DFT results

ωB97M-V//ωB97X-D3(BJ) run on the gas-phase dissociation WO2(NH2)⁻ → WO(NH2)⁻ + O (remark: not checked against measurements; a ground state's spin is unsure) finished: dissociation energy D_0 = 7.94 eV
ωB97M-V//ωB97X-D3(BJ) run on gas-phase dissociation PhCHO⁻ → Ph + HCO⁻, parent molecule: benzaldehyde (remark: not checked against measurements) finished: dissociation energy D_0 = 4.23 eV
ωB97M-V//ωB97X-D3(BJ) run on the gas-phase dissociation MoHF4⁻ → MoF4⁻ + H (remark: not checked against measurements) finished: dissociation energy D_0 = 2.50 eV
ωB97M-V//ωB97X-D3(BJ) run on the gas-phase dissociation SiH2BrI⁻ → SiH2Br⁻ + I (remark: not checked against measurements) finished: dissociation energy D_0 = 1.94 eV
ωB97M-V//ωB97X-D3(BJ) run on the gas-phase dissociation Mg(CF3)2⁻ → Mg(CF3)⁻ + CF3 (remark: not checked against measurements) finished: dissociation energy D_0 = 2.55 eV
ωB97M-V//ωB97X-D3(BJ) run on gas-phase dissociation SnCl3(NHMe)⁻ → SnCl3⁻ + NHMe (remark: not checked against measurements) finished: dissociation energy D_0 = 0.66 eV
ωB97M-V//ωB97X-D3(BJ) run on reaction CF₃SH⁺(g) → CF₂SH(g) + F⁺(g), parent molecule: trifluoromethanethiol (remark: not checked against measurements) finished: dissociation energy D_0 = 12.01 eV
ωB97M-V//ωB97X-D3(BJ) run on dissociation of SiHClI₂⁻ into SiHClI and I⁻ in the gas phase (remark: not checked against measurements) finished: dissociation energy D_0 = 1.39 eV
ωB97M-V//ωB97X-D3(BJ) run on the gas-phase dissociation CuH(vtms)⁺ (rearranged) → Cu(vtms)⁺ (rearranged) + H, vtms: vinyltrimethylsilane (remark: not checked against measurements) finished: dissociation energy D_0 = 1.40 eV
ωB97M-V//ωB97X-D3(BJ) run on gas-phase dissociation ZnMe(hmds)⁻ → ZnMe + hmds⁻, hmds: bis(trimethylsilyl)amido (remark: not checked against measurements; the ion is at best metastable) finished: dissociation energy D_0 = 1.34 eV
ωB97M-V//ωB97X-D3(BJ) run on gas-phase dissociation TiCp(OH)3⁻ → TiCp(OH)2 + OH⁻ (remark: not checked against measurements) finished: dissociation energy D_0 = 2.85 eV
ωB97M-V//ωB97X-D3(BJ) run on the gas-phase dissociation RuOF⁺ → RuO⁺ + F (remark: not checked against measurements; a ground state's spin is unsure) finished: dissociation energy D_0 = 4.01 eV
ωB97M-V//ωB97X-D3(BJ) run on dissociation of GaH₂(NiPr₂)⁻ into GaH(NiPr₂) and H⁻ in the gas phase (remark: not checked against measurements; the ion is at best metastable) finished: dissociation energy D_0 = 2.67 eV
ωB97M-V//ωB97X-D3(BJ) run on gas-phase cleavage of the parent ion CFI⁺ into the fragment ion CF⁺ and atomic I (remark: not checked against measurements) finished: dissociation energy D_0 = 1.62 eV
ωB97M-V//ωB97X-D3(BJ) run on gas-phase dissociation S2⁻ → S⁻ + S, parent molecule: disulfur (remark: not checked against measurements) finished: dissociation energy D_0 = 4.03 eV
ωB97M-V//ωB97X-D3(BJ) run on gas-phase dissociation Nb(NtBu)Br⁻ → Nb(NtBu) + Br⁻ (remark: not checked against measurements) finished: dissociation energy D_0 = 2.34 eV
ωB97M-V//ωB97X-D3(BJ) run on reaction Sn(SiH₃)₃⁺(g) → Sn(SiH₃)₂(g) + SiH₃⁺(g) (remark: not checked against measurements) finished: dissociation energy D_0 = 3.20 eV
ωB97M-V//ωB97X-D3(BJ) run on reaction CHClBr⁺(g) → CHCl(g) + Br⁺(g) (remark: not checked against measurements; a ground state's spin is unsure) finished: dissociation energy D_0 = 6.45 eV
ωB97M-V//ωB97X-D3(BJ) run on reaction CrO₂Br⁺(g) → CrO₂(g) + Br⁺(g) (remark: not checked against measurements; unsure, as CCSD(T) disagrees; the double hybrid and the other functionals disagree; a ground state's spin is unsure) finished: dissociation energy D_0 = 3.86 eV
ωB97M-V//ωB97X-D3(BJ) run on dissociation of CoO(OH)⁻ into Co(OH) and O⁻ in the gas phase (remark: not checked against measurements; unsure, as CCSD(T) disagrees; spin-contaminated) finished: dissociation energy D_0 = 5.12 eV
ωB97M-V//ωB97X-D3(BJ) run on reaction AlH₃(OH₂)⁺(g) → AlH₃(g) + H₂O⁺(g) (remark: not checked against measurements) finished: dissociation energy D_0 = 4.19 eV
ωB97M-V//ωB97X-D3(BJ) run on gas-phase dissociation AlHPh⁺ → AlH⁺ + Ph (remark: not checked against measurements) finished: dissociation energy D_0 = 4.15 eV
ωB97M-V//ωB97X-D3(BJ) run on reaction CF₃CHO⁺(g) → CF₃CO(g) + H⁺(g), parent molecule: trifluoroacetaldehyde (remark: not checked against measurements) finished: dissociation energy D_0 = 6.33 eV
ωB97M-V//ωB97X-D3(BJ) run on the gas-phase dissociation ZrCl3I⁻ → ZrCl2I⁻ + Cl (remark: not checked against measurements; a ground state's spin is unsure) finished: dissociation energy D_0 = 5.10 eV